When a fluorine interstitial paired with a germanium dopant on an indium site in c-In2O3 (charge +1, spin 1/2, on the In site with 6 O at a mean 2.18 Å, about C1 symmetry, nucleus: In with 6 O at 2.10 to 2.37 Å, 2.37 Å from the atom with the most spin) is calculated with DD-PBE0 on HSE06 geometries (remark: a lower, rearranged state exists), the NQCC of ¹¹⁵In is -197 MHz and the net spin within the atom's Voronoi cell is -0.003 electrons.
When a vacant indium site paired with a hafnium dopant on an indium site in InGaZnO4 [P2/m] (Ga and Zn ordered in rows, charge -1, spin 1/2, on the In site with 6 O at a mean 2.19 Å and the In site with 6 O at a mean 2.19 Å, about C1 symmetry, nucleus: In with 6 O at 2.10 to 2.26 Å, 2.23 Å from the atom with the most spin) is calculated with DD-PBE0 on HSE06 geometries, the NQCC of ¹¹⁵In is 161 MHz and the net spin within the atom's Voronoi cell is -0.005 electrons.